Computed values

| Crystal | Case | Theory | Remark | Result |
|---|---|---|---|---|
| the gas-phase abstraction Ru(C2H5)Cp(CO)2 + OH → Ru(CH3CH)Cp(CO)2 + H2O | - | collision theory for hard spheres 5 Å across | not checked against measurements; no saddle was found, and the real rate may be far lower | upper-bound log₁₀[k_∞(100 °C)/(cm³ molec⁻¹ s⁻¹)] -9.3; upper-bound log₁₀[k_∞(200 °C)/(cm³ molec⁻¹ s⁻¹)] -9.2; upper-bound log₁₀[k_∞(300 °C)/(cm³ molec⁻¹ s⁻¹)] -9.2; upper-bound log₁₀[k_∞(400 °C)/(cm³ molec⁻¹ s⁻¹)] -9.1 |
| gas-phase oxidative addition Mo(CH2CHCH2)Cp(CO) + HI → MoH(CH2CHCH2)CpI(CO) | - | collision theory for hard spheres 5 Å across | not checked against measurements; no saddle was found, and the real rate may be far lower; may be far slower at low pressure | upper-bound log₁₀[k_∞(100 °C)/(cm³ molec⁻¹ s⁻¹)] -9.6; upper-bound log₁₀[k_∞(200 °C)/(cm³ molec⁻¹ s⁻¹)] -9.6; upper-bound log₁₀[k_∞(300 °C)/(cm³ molec⁻¹ s⁻¹)] -9.5; upper-bound log₁₀[k_∞(400 °C)/(cm³ molec⁻¹ s⁻¹)] -9.5 |
| gas-phase formation of Y(CH3)Cl2 and Al(CH3)2Cl from YCl3 and Al(CH3)3 via ligand exchange | - | collision-limit rate theory on PBE0-D3(BJ)//ωB97X-D3(BJ) | not checked against measurements; no saddle was found, and the real rate may be far lower; the pair may be trapped as a complex | upper-bound log₁₀[k_∞(100 °C)/(cm³ molec⁻¹ s⁻¹)] -16.9; upper-bound log₁₀[k_∞(200 °C)/(cm³ molec⁻¹ s⁻¹)] -14.9; upper-bound log₁₀[k_∞(300 °C)/(cm³ molec⁻¹ s⁻¹)] -13.7; upper-bound log₁₀[k_∞(400 °C)/(cm³ molec⁻¹ s⁻¹)] -12.7 |
| gas-phase oxidative addition CoCp(CO) + SiH4 → CoH(SiH3)Cp(CO) | - | collision-limit rate theory on CCSD(T)//ωB97X-D3(BJ) | the same calculation in ωB97M-V missed its lab check on rates; no saddle was found, and the real rate may be far lower; a large T1 diagnostic; needs a change of spin, so may be far slower; may be far slower at low pressure | upper-bound log10 k_inf (singlet pathway, T = 100 °C, k_inf in cm3 molecule-1 s-1) -9.4; upper-bound log10 k_inf (singlet pathway, T = 200 °C, k_inf in cm3 molecule-1 s-1) -9.3; upper-bound log10 k_inf (singlet pathway, T = 300 °C, k_inf in cm3 molecule-1 s-1) -9.3; upper-bound log10 k_inf (singlet pathway, T = 400 °C, k_inf in cm3 molecule-1 s-1) -9.2 |
| oxidative addition reaction Ni(CO)3 + SiH2Cl2 → NiH(SiHCl2)(CO)3 in the gas phase | - | collision-limit rate theory on CCSD(T)//ωB97X-D3(BJ) | the same calculation in ωB97M-V missed its lab check on rates; no saddle was found, and the real rate may be far lower; may be far slower at low pressure; the bond is only partly broken in the product | upper-bound log₁₀[k_∞(100 °C)/(cm³ molec⁻¹ s⁻¹)] -9.6; upper-bound log₁₀[k_∞(200 °C)/(cm³ molec⁻¹ s⁻¹)] -9.7; upper-bound log₁₀[k_∞(300 °C)/(cm³ molec⁻¹ s⁻¹)] -10.1; upper-bound log₁₀[k_∞(400 °C)/(cm³ molec⁻¹ s⁻¹)] -10.6 |
| the gas-phase abstraction BCl3 + H → BCl2 + HCl | - | collision-limit rate theory on ωB97M-V//ωB97X-D3(BJ) | no saddle was found, and the real rate may be far lower | upper-bound log₁₀[k_∞(100 °C)/(cm³ molec⁻¹ s⁻¹)] -16.9; upper-bound log₁₀[k_∞(200 °C)/(cm³ molec⁻¹ s⁻¹)] -14.7; upper-bound log₁₀[k_∞(300 °C)/(cm³ molec⁻¹ s⁻¹)] -13.3; upper-bound log₁₀[k_∞(400 °C)/(cm³ molec⁻¹ s⁻¹)] -12.3 |
| gas-phase formation of TiHCl3 and BH2Cl from TiCl4 and BH3 via ligand exchange | - | collision-limit rate theory on ωB97M-V//ωB97X-D3(BJ) | not checked against measurements; no saddle was found, and the real rate may be far lower | upper-bound log₁₀[k_∞(100 °C)/(cm³ molec⁻¹ s⁻¹)] -16.4; upper-bound log₁₀[k_∞(200 °C)/(cm³ molec⁻¹ s⁻¹)] -14.6; upper-bound log₁₀[k_∞(300 °C)/(cm³ molec⁻¹ s⁻¹)] -13.3; upper-bound log₁₀[k_∞(400 °C)/(cm³ molec⁻¹ s⁻¹)] -12.5 |
| the gas-phase abstraction SiH4 + Br → SiH3 + HBr | - | collision-limit rate theory on PBE0-D3(BJ)//ωB97X-D3(BJ) | no saddle was found, and the real rate may be far lower | upper-bound log₁₀[k_∞(100 °C)/(cm³ molec⁻¹ s⁻¹)] -9.4; upper-bound log₁₀[k_∞(200 °C)/(cm³ molec⁻¹ s⁻¹)] -9.3; upper-bound log₁₀[k_∞(300 °C)/(cm³ molec⁻¹ s⁻¹)] -9.3; upper-bound log₁₀[k_∞(400 °C)/(cm³ molec⁻¹ s⁻¹)] -9.2 |
| gas-phase protolytic ligand exchange between AlF3 and (CH3)2NNH2 forming Al(CH3N(CH3)NH)F2 and HF | - | collision-limit rate theory on r²SCAN-D4//ωB97X-D3(BJ) | the same calculation in ωB97M-V missed its lab check on rates; no saddle was found, and the real rate may be far lower; the pair may be trapped as a complex | upper-bound log₁₀[k_∞(100 °C)/(cm³ molec⁻¹ s⁻¹)] -17.9; upper-bound log₁₀[k_∞(200 °C)/(cm³ molec⁻¹ s⁻¹)] -16.3; upper-bound log₁₀[k_∞(300 °C)/(cm³ molec⁻¹ s⁻¹)] -15.1; upper-bound log₁₀[k_∞(400 °C)/(cm³ molec⁻¹ s⁻¹)] -14.3 |
| gas-phase oxidative addition of SiH2Cl2 to Rh(acac) to form RhH(SiHCl2)(acac) | acac: acetylacetonate | collision theory for hard spheres 5 Å across | not checked against measurements; no saddle was found, and the real rate may be far lower; needs a change of spin, so may be far slower; may be far slower at low pressure | log10 of the upper limit to the high-pressure rate constant (cm³ molecule⁻¹ s⁻¹) for the triplet pathway at 100 °C -9.6; log10 of the upper limit to the high-pressure rate constant (cm³ molecule⁻¹ s⁻¹) for the triplet pathway at 200 °C -9.5; log10 of the upper limit to the high-pressure rate constant (cm³ molecule⁻¹ s⁻¹) for the triplet pathway at 300 °C -9.5; log10 of the upper limit to the high-pressure rate constant (cm³ molecule⁻¹ s⁻¹) for the triplet pathway at 400 °C -9.4 |
| the gas-phase ligand exchange IrCl(CO)3 + AlH3 → IrH(CO)3 + AlH2Cl | - | collision theory for hard spheres 5 Å across | not checked against measurements; no saddle was found, and the real rate may be far lower; one step's saddle wasn't found in DFT; the pair may be trapped as a complex | upper-bound log₁₀[k_∞(100 °C)/(cm³ molec⁻¹ s⁻¹)] -9.4; upper-bound log₁₀[k_∞(200 °C)/(cm³ molec⁻¹ s⁻¹)] -9.3; upper-bound log₁₀[k_∞(300 °C)/(cm³ molec⁻¹ s⁻¹)] -9.3; upper-bound log₁₀[k_∞(400 °C)/(cm³ molec⁻¹ s⁻¹)] -9.2 |
| the gas-phase reaction Hf(CH3O)3Cp + Si(O)(OSiH3)2 → Hf(OSi(OCH3)(OSiH3)2)(CH3O)2Cp | second reactant: a molecular model of a silanone, which is an Si=O; surface modeled: silica | collision theory for hard spheres 5 Å across | not checked against measurements; no saddle was found, and the real rate may be far lower | upper-bound log₁₀[k_∞(100 °C)/(cm³ molec⁻¹ s⁻¹)] -9.7; upper-bound log₁₀[k_∞(200 °C)/(cm³ molec⁻¹ s⁻¹)] -9.6; upper-bound log₁₀[k_∞(300 °C)/(cm³ molec⁻¹ s⁻¹)] -9.6; upper-bound log₁₀[k_∞(400 °C)/(cm³ molec⁻¹ s⁻¹)] -9.5 |
| RhCl3 + SiCl2 → Rh(SiCl3)Cl2 (insertion, gas phase) | - | collision theory for hard spheres 5 Å across | not checked against measurements; no saddle was found, and the real rate may be far lower; may be far slower at low pressure | upper-bound log₁₀[k_∞(100 °C)/(cm³ molec⁻¹ s⁻¹)] -9.6; upper-bound log₁₀[k_∞(200 °C)/(cm³ molec⁻¹ s⁻¹)] -9.5; upper-bound log₁₀[k_∞(300 °C)/(cm³ molec⁻¹ s⁻¹)] -9.5; upper-bound log₁₀[k_∞(400 °C)/(cm³ molec⁻¹ s⁻¹)] -9.4 |
| gas-phase formation of ZrClF3 and Al(CH3)2F from ZrF4 and Al(CH3)2Cl via ligand exchange | - | collision-limit rate theory on PBE0-D3(BJ)//ωB97X-D3(BJ) | not checked against measurements; no saddle was found, and the real rate may be far lower; the pair may be trapped as a complex | upper-bound log₁₀[k_∞(100 °C)/(cm³ molec⁻¹ s⁻¹)] -9.6; upper-bound log₁₀[k_∞(200 °C)/(cm³ molec⁻¹ s⁻¹)] -9.6; upper-bound log₁₀[k_∞(300 °C)/(cm³ molec⁻¹ s⁻¹)] -9.5; upper-bound log₁₀[k_∞(400 °C)/(cm³ molec⁻¹ s⁻¹)] -9.5 |
| gas-phase oxidative addition Ru(PhEt) + Si2H6 → Ru(PhEt)(SiH3)2 | PhEt: ethylbenzene | collision theory for hard spheres 5 Å across | not checked against measurements; no saddle was found, and the real rate may be far lower; may be far slower at low pressure | upper-bound log₁₀[k_∞(100 °C)/(cm³ molec⁻¹ s⁻¹)] -9.5; upper-bound log₁₀[k_∞(200 °C)/(cm³ molec⁻¹ s⁻¹)] -9.4; upper-bound log₁₀[k_∞(300 °C)/(cm³ molec⁻¹ s⁻¹)] -9.4; upper-bound log₁₀[k_∞(400 °C)/(cm³ molec⁻¹ s⁻¹)] -9.4 |
| vapor-phase reaction of CoCl2(TMEDA) with BH3 to form CoHCl(TMEDA) and BH2Cl | tmeda: tetramethylethylenediamine | collision-limit rate theory on PBE0-D3(BJ)//ωB97X-D3(BJ) | not checked against measurements; no saddle was found, and the real rate may be far lower | upper-bound log₁₀[k_∞(100 °C)/(cm³ molec⁻¹ s⁻¹)] -19.3; upper-bound log₁₀[k_∞(200 °C)/(cm³ molec⁻¹ s⁻¹)] -16.8; upper-bound log₁₀[k_∞(300 °C)/(cm³ molec⁻¹ s⁻¹)] -15.2; upper-bound log₁₀[k_∞(400 °C)/(cm³ molec⁻¹ s⁻¹)] -14.1 |